At the DFT (r2SCAN) level, In in I4/mmm (body-centred tetragonal structure, in tension along [100], other stresses relaxed) (remark: in r2SCAN the structure is unstable, or nearly so, even before it's strained) shows a separation of the neighboring indium atoms pulled apart most under tensile loading to 0% strain of 3.227 angstrom, a separation of the neighboring indium atoms pulled apart most under tensile loading to 1% strain of 3.259 angstrom, a separation of the neighboring indium atoms pulled apart most under tensile loading to 1.75% strain of 3.284 angstrom, a separation of the neighboring indium atoms pulled apart most under tensile loading to 2.1% strain of 3.296 angstrom and a separation of the neighboring indium atoms pulled apart most under tensile loading to 2.5% strain of 3.308 angstrom.